Calculated properties

When Mg on Ti's site next to Nb on Ti's site in tetragonal SrTiO3 (I4/mcm) (charge -1, atom: Mg with 6 O at 2.01 to 2.03 Å, part of the defect) is calculated with PBEsol ΔSCF on r²SCAN geometries (remark: such values missed their lab check, which had only other elements; the frozen core may make Mg's shifts 10 to 20% too large), the ΔE_B(Mg 2p) relative to Mg_Ti (q = -2) is -0.01 eV.
We ran r²SCAN ΔSCF on the (Mg_Ga + Al_Ga) complex in gallium nitride (GaN) (charge -1, atom: Mg with 4 N at 2.03 to 2.04 Å, part of the defect) (remark: such values missed their lab check, which had only other elements; the frozen core may make Mg's shifts 10 to 20% too large) and found that its ΔE_B(Mg 2p) relative to Mg_Ga (q = -1) is 0.05 eV, its initial-state Mg 2p binding-energy shift with respect to the Mg_Ga defect with charge -1 is 0.04 eV and its final-state component of the Mg 2p CLS (vs. Mg_Ga with q = -1) is 0.01 eV.
When Rh on Mg's site in MgO (Fm-3m) (charge +1, atom: Mg with 6 O at 2.07 to 2.15 Å, 4.2 Å from the defect) is calculated with HSE06 ΔSCF on r²SCAN geometries (remark: such values missed their lab check, which had only other elements; the frozen core may make Mg's shifts 10 to 20% too large), the change in magnesium 2p binding energy from its perfect-crystal value is 0.41 eV.
When the (S_P + Mg_In) complex in indium phosphide (InP) (charge 0, atom: Mg with 3 P at 2.50 Å and 1 S at 2.53 Å, part of the defect) is calculated with HSE06 ΔSCF on r²SCAN geometries (remark: such values missed their lab check, which had only other elements; one k-point can split like atoms by about 0.3 eV; the frozen core may make Mg's shifts 10 to 20% too large), the ΔE_B(Mg 2p) relative to Mg_In (q = -1) is 0.71 eV.
When the (Te_P + Mg_Ga) complex in gallium phosphide (GaP) (charge 0, atom: Mg with 3 P at 2.43 Å and 1 Te at 2.72 Å, part of the defect) is calculated with PBEsol ΔSCF on r²SCAN geometries (remark: such values missed their lab check, which had only other elements; one k-point can split like atoms by about 0.3 eV; the frozen core may make Mg's shifts 10 to 20% too large), the ΔE_B(Mg 2p) relative to Mg_Ga (q = -1) is 0.50 eV.